Computed values

crystal	system	theory	remark	¹⁷O quadrupolar coupling constant C_Q [MHz]	η_Q
amorphous InGaZnO4	O atom (bonded to 1 In, 1 Ga and 1 Zn; 4.00 Å from the defect) at an O vacancy holding two H (charge 0; as one H on metal and a hydroxyl; the missing O was bonded to 3 In; nearest metals In at 2.0 Å, In at 2.1 Å, In at 2.3 Å, Zn at 3.0 Å and Zn at 3.2 Å)	r2SCAN	such values missed their lab check; a learned potential made the glass; it may ionize in a larger cell; includes a lasting rearrangement of the glass	3.62	0.74